Computed values

compound; symmetry; functional; remark; formation energy [eV atom⁻¹]; experiment
Ti4Mn; I4/m; PBEsol; -; -0.14; -
rhombohedral Cs2K2ZnBi2; R-3m; SOGGA; -; -0.30; -
triclinic BeZnGe2Sb3P; P1; PBEsol; -; 0.00; -
PdNiCuSi; I-4m2; TPSS; -; -0.36; -
tetragonal ordered Ba0.5Sr0.5Cu; P4/mmm; rMS-RPBEl; -; 0.12; -
rhombohedral NaBiHf2O6; R3; r2SCAN+D3(BJ)-ATM; -; -2.90; -
cubic Lu6Al2O; Fm-3m; PBEsol; -; -0.81; -
rhombohedral Li4SrSb2; R-3m; LDA; -; -0.86; -
orthorhombic PrNiB2; Amm2; PET-OMat-S (machine-learned potential); -; -0.23; -
rhombohedral ordered PbS0.25Se0.25Te0.5; R3m; PBEsol; -; -0.45; -
trigonal Sr3Ag2Mg2P4; P-3m1; optB88-vdW; doubtful: it includes the strain energy of another functional's geometry; -0.95; -
tetragonal CaCo2SiSn; I4mm; HSE06; -; -0.18; -
rhombohedral ordered In0.5Al0.5P0.25As0.75; R3m; SevenNet-0 (machine-learned potential); -; -0.35; -
Rb4KH5; R-3m; BEEF-vdW; -; -0.22; -
stannite-type Cu2HgGeTe4; -; LDA; doubtful: it includes the strain energy of another functional's geometry; -0.04; -
orthorhombic LaIrIn2; Cmcm; LDA; doubtful: it includes the strain energy of another functional's geometry; -0.60; -
trigonal Ba3Hf2TiO9; P-3m1; r2SCAN+rVV10; -; -3.65; -
tetragonal Ti2InAlC; P4/mmm; PET-OMAD-S (machine-learned potential); -; -0.40; -
rhombohedral Ga6AlSb7; R3m; PBEsol; -; -0.12; -
monoclinic Pb5GeTe6; C2/m; PET-MAD-S 1.6 (machine-learned potential); -; -0.42; -
MgAs4; P21/c; BEEF-vdW; -; -0.22; MgAs4 (P41212): formation enthalpy = -126 kJ/mol (298 K)
orthorhombic Cd2SnSe2S2; Fmm2; WC; doubtful: it includes the strain energy of another functional's geometry; -0.46; -
orthorhombic Ag2CdHfSe2Te2; Fmm2; PET-OMAD-S (machine-learned potential); -; -0.39; -
TiSiCSn; R3m; MS2; doubtful: it includes the strain energy of another functional's geometry; 0.61; -
orthorhombic Nb2Ga5Pd; C222; MACE-MPA-0 (machine-learned potential); -; -0.36; -
monoclinic Cs2SrZn2SeS3; Cm; PBEsol; -; -1.27; -
trigonal ordered Hf0.2Ti0.8Se2; P-3m1; PBEsol; doubtful: it includes the strain energy of another functional's geometry; -1.16; -
trigonal La3GeS2; P-3m1; PBEsol; -; -1.75; -
orthorhombic RbAuS; Cmcm; r²SCAN; -; -0.90; -
Ag4Cd2Si2Se7S; Pm; r²SCAN; -; -0.47; -
orthorhombic ordered ScAgAl0.75In0.25; Imm2; PBEsol; doubtful: it relaxed to a cell whose proportions differ from the given one's by over 8%; -0.40; -
hexagonal MgSn5; P-6m2; HSE06; -; 0.11; -